Calculated properties

Task: estimate the HSE06 result for the (11-20) surface of KBiSe2 (R3m) (6.3 Å film).
Answer: CBM depth below vacuum 3.04 eV

Task: estimate the HISS result for a 2D slab of ordered W₀.₄Mo₀.₆S₁.₈Se₀.₂ (remark: doubtful).
Answer: CBM depth below vacuum 4.01 eV

Q: What does PBEsol give for the (110) perite BiPbO₂Cl surface (10.2 Å film)?
A: The CBM depth below vacuum is 3.17 eV.

Q: What does r2SCAN give for a (110) slab of MgC₂ (magnesium dicarbide) (P4₂/mnm) (13.9 Å film)?
A: The CBM depth below vacuum is 3.92 eV.

Q: What does HISS give for the (101) surface of Ag2CdI4 (I-42m) (5.7 Å film)?
A: The CBM depth below vacuum is 3.09 eV.

Task: estimate the HSE06 result for the (110) AuKC₂ surface (P4/mmm) (6.0 Å film).
Answer: CBM depth below vacuum 2.32 eV

Task: estimate the HSEsol result for the (112̄0) Ga₄InN₂As₃ surface (R3m) (5.6 Å film) (remark: doubtful: the cell's symmetry or starting geometry may have kept it from a lower structure).
Answer: CBM depth below vacuum 4.27 eV

Task: estimate the HSE06 result for the (101) Rb₂TeAt₆ surface (I4/m) (13.5 Å film).
Answer: CBM depth below vacuum 4.16 eV

Q: What does HSE06 give for the (100) surface of NaAcPb2S4 (I4/mmm) (8.9 Å film)?
A: The CBM depth below vacuum is 2.93 eV.

Task: estimate the vdW-DF3-opt1 result for the (100) orthorhombic bismuth(III) fluoride surface (9.8 Å film).
Answer: CBM depth below vacuum 3.25 eV

Task: estimate the PBEsol result for the (11-20) surface of Ga2Al3P5 (R3m) (3.9 Å film).
Answer: CBM depth below vacuum 3.86 eV

Task: estimate the PBEsol result for the (101̄1) Sr₂CN₂F₂ surface (P3̄m1) (9.6 Å film).
Answer: CBM depth below vacuum 1.26 eV